Ti-doped tetragonal ZrO2 (P42/nmc) with 6.25% of the cation sites substituted, in-plane lattice fixed to the polar phase's (001) plane at -2% biaxial strain, most stable orientation of this phase, one Zr30Ti2O64 special quasirandom structure by r2SCAN+rVV10 -> effective coordination number of titanium 4.2, mean bond length around Ti 1.881 Å, effective coordination number of zirconium 6.5, mean bond length around Zr 2.137 Å, effective coordination number of oxygen 3.1, mean bond length around O 2.118 Å
Lu-doped wurtzite Al0.75Sc0.25N with Lu on 8.33% of cation sites, fully relaxed, single Al32Sc12Lu4N48 SQS by r2SCAN+rVV10 -> unit-cell volume per cation site 23.31 Å3, c/a 1.533, internal parameter u averaged over the cell 0.3950
cubic GaAs, gallium-site manganese (Mn_Ga), N↑ − N↓ equivalent to 4 μB at q = 0 and 5 μB at q = -1 by HSE (remark: depends on the cell's size; such values missed their lab check) -> photoluminescence linewidth at 0 K for recombination of a conduction-band electron with the defect in charge state 0 0.08 eV, 0 K emission peak width (FWHM) for capture of a VBM hole by the -1 charge state 0.07 eV
F/α-cristobalite SiO2(101) at a coverage of 4.9 nm⁻², etch step (*O)3SiF + CF4(g) → (*O)2SiF2 + *OCF3 (CF4 breaking the Si-O back bond), 1.63 nm² supercell by r2SCAN+rVV10 -> outward dipole moment of the cell with the products adsorbed, relative to the unreacted surface -0.04 e Å
pair of neutral Cs and Pt atoms in vacuum, lowest electronic state found, classical scattering, repulsive part of the potential, vs. center-of-mass energy by scalar-relativistic ωB97M-V (remark: not checked against measurements) -> σMT(E = 100 eV) 5.73 Å², σMT(E = 300 eV) 3.86 Å², σMT(E = 1000 eV) 2.28 Å², σMT(E = 3000 eV) 1.28 Å²
Al2O3 glass, reaction Al-O + NH3 → Al-NH2 + H-O of one molecule with one Al-O bond, for one 1.88 Å Al–O bond chosen for its low-energy transition state, attacked Al coordinated by 5 O, leaving O by 3 Al, Al–O–Al angles 94° and 131° to that bond by r2SCAN on r2SCAN+rVV10 geometries (remark: barely checked against measurements; a learned potential made the glass; other bonds change too; probably about 0.2 eV too low, to judge by coupled cluster on molecules; the search is unsure in glasses with a metal; the attacked bond doesn't fully break) -> energy of the transition state with respect to the separated reactants (free molecule and glass) 0.67 eV
an isolated pair of neutral N and Ca atoms, lowest electronic state found, spin-unrestricted by scalar-relativistic MP2 (remark: unlike r2SCAN's) -> difference between the numbers of majority- and minority-spin electrons at 0.2 Å 1, difference between the numbers of majority- and minority-spin electrons at 0.25 Å 1
clean Ru(0001), band of the antisymmetric deformation of CH3 bonded to C (2 modes per cell) at the reacting site after the step EtSH → SEt* + H* (EtSH dissociates at a bond to H), 1.0 nm² supercell by rev-vdW-DF2 (remark: not checked against measurements; the product may have lower forms) -> integrated IR absorption intensity per cell, polarised along the surface normal 3.7 km/mol